aqueous cleavage of the Ge-Ge bond of Ge(OH)2-Ge on an edge of a ten-atom cage cut from germanium and capped with H, as on a (100) face (a cluster model of germanium) by water, microsolvated by 3 additional waters, in pure water, direct adduct-free channel
functional: ωB97M-V/C-PCM//B3LYP-D4
remark: this method missed its lab check; no saddle was found, so a constrained structure stands in for it
Gibbs energy of the first transition state relative to the separated reactants (Ge-O forms and Ge-Ge breaks, 25 °C): 130.4 kJ/mol

AlN, Zr_Al–N_i, charge +1, spin 1/2, about C1 symmetry, nucleus: Al with 4 N at 1.79 to 1.86 Å, 1.79 Å from the atom with the most spin
functional: HSE06
remark: the isotropic part lacks core polarization
isotropic ²⁷Al hyperfine coupling a: -14.2 MHz
axial ²⁷Al hyperfine coupling b (A∥ = a + 2b): 1.38 MHz

InP, Se_P–H_i, lowest-energy configuration for each charge state
functional: DD-r2SCAN
remark: the pair may not be bound
lowest principal value of the elastic dipole (positive if it expands the crystal) (charge +2, Fermi level at the valence band top): 9.1 eV
middle principal value of the elastic dipole (positive if it expands the crystal) (charge +2, Fermi level at the valence band top): 9.9 eV
highest principal value of the elastic dipole (positive if it expands the crystal) (charge +2, Fermi level at the valence band top): 12.2 eV

the reaction HCl* → Cl* + H* on Mo(321) precovered with 7.2 Cl per nm², 1.11 nm² cell
functional: harmonic transition-state theory on r2SCAN+rVV10//rev-vdW-DF2
remark: the same calculation in rev-vdW-DF2 missed its lab check on clean surfaces' barriers; the saddle has no imaginary mode on a rigid slab; the saddle is mainly another motion than the bond's breaking
log10 of the forward rate constant in s⁻¹ (200 °C): 12.3
log10 of the forward rate constant in s⁻¹ (300 °C): 12.2
log10 of the forward rate constant in s⁻¹ (400 °C): 12.2
log10 of the backward rate constant in s⁻¹ (300 °C, per site at unit coverages): -5.8